## β-AlLuB4
r2SCAN meta-GGA results
surface energy of the lowest termination of the easiest face: 1.65 J/m²
work function of the lowest termination of the easiest face: 3.78 eV